Computed values

| formula | space group | system | method | remark | result |
|---|---|---|---|---|---|
| F-43m phase of AlP with Si-for-Al substitution at 6.25% of the Al positions (doping level 1.5×10²¹ cm⁻³) | - | neutral dopants on a regular lattice, r2SCAN cell of the dopant-free crystal, SOC off | LAK on r²SCAN geometries | not checked against measurements | Fermi energy above the conduction band edge for jellium doping of the pure host to the same electron density 0.479 eV |
| β-Si3N4(0001) with 6.0 NH2 and 6.0 NH per nm² | - | etch step (*N)2Si(OH)2 + H2O(g) + NH3(g) → (*N)Si(OH)3 + *NH + NH3(g) (H2O breaking the Si-N back bond, with NH3 as the proton's relay; once the site has reacted with 1 H2O; the site also has a dative bond to *NH2), 1.50 nm² cell | r²SCAN+rVV10 | other bonds change too; the saddle covers only a later part of the step | interatomic Si-O distance in the activated complex (bond made by the reaction) 1.71 Å; N-H distance at the transition state (a bond that the reaction forms, shorter of two) 1.02 Å; N-H distance at the transition state (a bond that the reaction forms, longer of two) 1.42 Å; O-H separation at the saddle point (bond broken in the reaction) 2.23 Å; N-H separation at the saddle point (bond broken in the reaction) 1.29 Å; Si-N separation at the saddle point (bond broken in the reaction) 3.65 Å |
| BaSnO3 | Pm-3m | cleavage on the (110) plane, cubic perovskite structure, a cut that shares one atomic plane's atoms between the two sides, with O outermost on both sides | r²SCAN+rVV10 on r²SCAN geometries | not checked against measurements; this cut was chosen for its relaxed work, and a flat one may break fewer bonds | unrelaxed cleavage energy (total for both faces) 4.45 J/m^2; maximum traction under rigid separation (estimated at the r2SCAN peak-traction opening) 27.4 GPa |
| InN (P63mc) with Sn on 6.25% of the In sites (2.0×10²¹ cm⁻³) | - | periodic array of neutral dopants, at the undoped r2SCAN lattice, no spin-orbit coupling | DFT-r2SCAN | the same calculation in HSE06 missed its lab check | blue shift of the absorption edge of the undoped host at the same electron concentration in jellium 2.300 eV; optical effective mass for the same electron doping modelled by a uniform neutralising background instead of dopants 0.577 m0; unscreened ħω_p (undoped host, same electron count, jellium background) 2.19 eV |
| the reaction Al(hfac)(CH3)* → Al(hfac)* + CH3* on Rh(100) | - | hfac: hexafluoroacetylacetonate | rev-vdW-DF2 | - | stretched Al-C bond length in the TS geometry (bond breaking) 2.62 Å; magnitude of the TS imaginary frequency with the slab atoms held fixed 127 cm⁻¹; Q_ads^TS (Bader, net) 0.19 e; ΔE_ZPE‡ for the forward reaction -0.08 eV |
| amorphous In-Ga-Zn oxide (In:Ga:Zn = 2:3:1) | - | In atom (bonded to 6 O; 2.94 Å from the defect) at an O vacancy with one H 4.2 Å away (charge -1; as H on metal; the missing O was bonded to 2 In and 2 Ga; the metals nearest to the vacant site are In at 1.6 Å, Zn at 1.8 Å, Ga at 1.9 Å, Ga at 3.1 Å and Ga at 3.6 Å) | DFT-r2SCAN | such values missed their lab check, which had only other elements; a learned potential made the glass; it may ionize in a larger cell; metals trap two of the electrons, and in HSE06 such forms are almost never as stable as charge +1 | ¹¹⁵In quadrupolar coupling constant C_Q 145 MHz; electric-field-gradient (EFG) asymmetry η 0.79 |
| clean iridium (111) surface | - | ordered monolayer of the carboxylic acid C13H10O2 (R-COOH → RCOO* + ½ H2, R = biphenyl-4-yl), areal density 3.93 nm⁻², 2-molecule supercell | rev-vdW-DF2 | this kind of calculation missed its lab check; such tilts were far too large | mean chain tilt from the substrate normal 10.5 degrees |
| vapor-phase conversion of RhH(CO)3 into RhHCl2(CO)3 via Cl2 oxidative addition | - | - | ωB97X-D3(BJ) | spin-contaminated | ΔS‡(298 K, 1 bar) relative to separated reactants on the singlet surface -136.1 J/(mol K); zero-point vibrational energy contribution to the enthalpy of activation from separated reactants along the singlet path 0.2 kJ/mol |